compound; symmetry; case; method; remark; result
Mg4 Sn3 Zn1(1 1 0); No. 123; 11.3 Å film; PBEsol; -; electronic density of states near the Fermi level (within about 0.2 eV) 0.419 states/eV per atom
Ti3Te2; I4/mmm; sheet, 2 layers; r2SCAN+rVV10; -; electronic density of states near the Fermi level (within about 0.2 eV) 0.748 states/eV per atom
Ge1 Ni3 Si2; -; (001) thin film, about 8 Å thick ({101} on the underlying tetragonal axes), with Co for the outermost Ni; r²SCAN; -; "electronic density of states near the Fermi level (within about 0.2 eV) 0.451 states/eV per atom; spin polarisation in the vicinity of the Fermi level -2.66 %; largest on-site spin moment 1.203 μB"
Co4 Ni1 Pt5(1 1 0); No. 123; 3.8 Å film; r²SCAN; -; "electronic density of states near the Fermi level (within about 0.2 eV) 0.908 states/eV per atom; spin polarisation in the vicinity of the Fermi level -65.31 %; largest on-site spin moment 2.278 μB"
Cu1 Si2 Zr1; No. 129; -; PBEsol; -; electronic density of states near the Fermi level (within about 0.2 eV) 0.428 states/eV per atom
ordered RuGe0.25Si0.75(1 1 0); No. 123; 4.1 Å film; HSE06; -; electronic density of states near the Fermi level (within about 0.2 eV) 0.444 states/eV per atom
C2 Ta1 Zr1(0 1 0); No. 59; 6.8 Å film; mBEEF; -; electronic density of states near the Fermi level (within about 0.2 eV) 0.282 states/eV per atom
Ti2NbCN2; I4mm; -; r²SCAN; -; electronic density of states near the Fermi level (within about 0.2 eV) 0.314 states/eV per atom
CaMnSb2; P4/nmm; (100) surface, 4.3 Å film; r²SCAN; not the ground state; "electronic density of states near the Fermi level (within about 0.2 eV) 0.301 states/eV per atom; largest on-site spin moment 3.767 μB"
Ir1 La1 O4(0 0 1); No. 14; 7.4 Å film; r2SCAN+rVV10; -; electronic density of states near the Fermi level (within about 0.2 eV) 0.538 states/eV per atom
TaRh2Zn; I4/mmm; (100) surface, 4.1 Å film; BLYP; -; electronic density of states near the Fermi level (within about 0.2 eV) 0.841 states/eV per atom
Sc4Zn; I4/mmm; (101) surface, 12.7 Å film; r²SCAN; -; electronic density of states near the Fermi level (within about 0.2 eV) 1.385 states/eV per atom